DFT results

When Y substituting for Zr complexed with H at an interstitial site (Y_Zr–H_i) in HfZrO4 (hafnium zirconate) (Pc) (total spin moment of 1 μB in the +1 charge state and 0 μB in the 0 charge state, with a metastable structure in the 0 charge state) is calculated with HSE06 (remark: the same atoms are lower as another defect; from an extrapolated curve; such values missed their lab check), the energy released on relaxing charge state +1 from the equilibrium geometry of charge state 0 to its own is 1.00 eV and the dimensionless Huang–Rhys coupling constant S for the defect relaxing in charge state +1 from its charge 0 geometry is 29. We ran DD-r2SCAN on As on a lattice site complexed with Cl at an interstitial site (As_Si–Cl_i) in diamond cubic elemental silicon (Fd-3m) (total spin moment of 1 μB in the +1 charge state and 0 μB in the 0 charge state, with a metastable structure in the +1 charge state) (remark: it has rearranged away from the named sites; one charge is never the lowest (negative U); such values missed their lab check) and found that its energy released on relaxing charge state +1 from the equilibrium geometry of charge state 0 to its own is 0.27 eV, its dimensionless Huang–Rhys coupling constant S for the defect relaxing in charge state +1 from its charge 0 geometry is 17, its effective phonon energy ħΩ in charge state +1, along the +1/0 configuration coordinate is 16 meV, its energy released on relaxing charge state 0 from the equilibrium geometry of charge state +1 to its own is 0.31 eV, its dimensionless Huang–Rhys coupling constant S for the defect relaxing in charge state 0 from its charge +1 geometry is 18 and its effective phonon energy ħΩ in charge state 0, along the +1/0 configuration coordinate is 17 meV. When N on O's site next to interstitial H in β-Ga2O3 (C2/m) (on the O site with 3 Ga neighbours at a mean 1.91 Å, net spin 1 μB at charge +3 and 0 μB at charge +2, in a metastable form at charge +2) is calculated with HSE06 (remark: the pair isn't bound at some charges; such values missed their lab check), the energy released on relaxing charge state +3 from the equilibrium geometry of charge state +2 to its own is 1.83 eV, the dimensionless Huang–Rhys coupling constant S for the defect relaxing in charge state +3 from its charge +2 geometry is 56, the effective phonon energy ħΩ in charge state +3, along the +3/+2 configuration coordinate is 29 meV, the energy released on relaxing charge state +2 from the equilibrium geometry of charge state +3 to its own is 1.51 eV, the dimensionless Huang–Rhys coupling constant S for the defect relaxing in charge state +2 from its charge +3 geometry is 50 and the effective phonon energy ħΩ in charge state +2, along the +3/+2 configuration coordinate is 26 meV.